Calculated properties

Formula  Symmetry  Theory  Remark  Formation energy referenced to the Cmmm phases of SrCu₃O₄ and SrCu₃S₄ [meV atom⁻¹]
SrCu₃S₂O₂  Amm2  LDA+U  doubtful: it includes the strain energy of another functional's geometry  158.0